a near-interface As dangling bond back-bonded to one Al, one Ga and one In in Al2O3/As-terminated In0.5Ga0.5As(001) (1.1 Å into the In0.5Ga0.5As from interface 1, the upper As-terminated (001) face of In0.5Ga0.5As against Al2O3, total charge -1, reaction: As-H + H in a bond of the channel → bare As + H2) was studied in HISS (remark: one path at one site in one model; the bonds that change differ from those named; the H2 is bound to the site; not checked against measurements), where its energy of the initial state relative to the neutral dangling bond alone, H2 in the gas and an electron at the conduction edge of In0.5Ga0.5As equals -0.82 eV and its energy of the transition state relative to the neutral dangling bond alone, H2 in the gas and an electron at the conduction edge of In0.5Ga0.5As equals 0.38 eV.